Compound; System; Functional; Remark; Result
amorphous In-Ga-Zn oxide (In:Ga:Zn = 5:1:3); "O atom (bonded to 4 In; 2.70 Å from the defect) at interstitial H (charge -1; as H on metal; nearest metals In at 1.8 Å, In at 2.1 Å, Zn at 2.3 Å, In at 3.2 Å and In at 3.3 Å)"; r2SCAN; "not checked against measurements; a learned potential made the glass; usually not the lowest form at this charge; includes a lasting rearrangement of the glass; without the cell's charged background, about 0.2 eV higher per unit of positive charge; with the core hole its sign may differ"; "initial-state O 1s core-level binding energy shift relative to the O average in the defect-free film -0.37 eV; change in the atom's initial-state O 1s binding energy on introducing the defect -0.16 eV"
gaseous AsMe2(NMe2); -; PBE0-D3(BJ); -; "shortest As-C bond length (center to ligand) 1.956 Å; maximum As-C distance between the central atom and its ligands 1.970 Å; coordination bond length As-N, central atom to ligand 1.858 Å; intrinsic atomic orbital (IAO) charge of the central As atom 0.69 e; Q_Bader of the central As 1.11 e"
wurtzite Al0.75Sc0.25N with Ca on 4.17% of the cation sites and Zr on 4.17% of the cation sites; stress-free, one quasi-random Al32Sc12Zr2Ca2N48 cell; PBEsol; not checked against measurements; "a-axis lattice constant 3.279 Å; unit-cell dimension along the c axis 5.007 Å"
single Cu atom on suspended 1H-MoS2 monolayer with a nearest opposite-face pair of S vacancies at 2% biaxial tension; -; r2SCAN+rVV10; not checked against measurements; Eb for penetration through the sheet, from the landing site 1.87 eV
bare Cu(111) surface; "O atom (bonded to O, and to 2 Cu of the surface; one of 2 alike) of intact adsorbed O2, at a coverage of 1.14/nm²"; r2SCAN ΔSCF on r2SCAN+rVV10 geometries; -; O 1s core-level binding energy relative to EF (calibrated against one experimental peak) 530.21 eV
hydrogen transfer from adsorbed CH3CH to the Si-terminated (10-11) surface of hexagonal MoSi2 to form adsorbed CH3C; -; optB88-vdW//rev-vdW-DF2; not checked against measurements; reaction energy relative to isolated adsorbed species, without coadsorbate interactions 0.25 eV
amorphous In-Ga-Zn oxide (In:Ga:Zn = 4:1:1); "O atom (bonded to 4 In; 3.24 Å from the defect) at interstitial H (charge -1; as H on metal; nearest metals In at 1.8 Å, In at 2.0 Å, In at 2.4 Å, In at 3.2 Å and In at 3.6 Å)"; LAK on r2SCAN geometries; "such values missed their lab check; a learned potential made the glass; the structure isn't a minimum in HSE06; usually not the lowest form at this charge; includes a lasting rearrangement of the glass; the sign means little, as η is near 1"; C_Q(¹⁷O) 1.53 MHz
a-InGaZnO (In:Ga:Zn = 1:1:2); Zn atom (bonded to 5 O at 1.97 to 2.29 Å), pristine, quenched model 6; r2SCAN with semicore states; "such values missed their lab check; a learned potential made the glass"; ⁶⁷Zn NMR quadrupolar coupling parameter C_Q 32.1 MHz
interstitial H in amorphous Ga2O3; mean over sites, Fermi level at the conduction band minimum, against ½H2; HISS; "a learned potential made the glass; not checked against measurements"; "formation energy in charge state +1 0.55 eV; formation energy in charge state -1 -0.10 eV; defect formation energy for q = -1, with only the hydride counted at q = -1 0.12 eV"
Zr-doped Pca21 HfO2, 50% of cation sites, with (100)-layered dopants occupying adjacent cation planes in sequence; free of stress, Hf16Zr16O64 per cell, easiest unconstrained route found for 180° polarization switching in 32 formula units; r2SCAN+rVV10; not checked against measurements; polarisation switching barrier 55.2 meV per formula unit
gas-phase dissociative ionization e⁻ + Ru(acac)2(CO) → Ru(acac)2⁺ + CO + 2 e⁻; acac: acetylacetonato; PBE0-D3(BJ)//ωB97X-D3(BJ); "not checked against measurements; an electronic state is unsure"; 0 K thermochemical threshold energy 8.13 eV
gaseous CdF2; name: cadmium difluoride; ωB97M-V//ωB97X-D3(BJ); not checked against measurements; "first adiabatic ionization energy 12.87 eV; EA_v 0.51 eV; EA_adiab 1.32 eV; anion VDE 2.44 eV"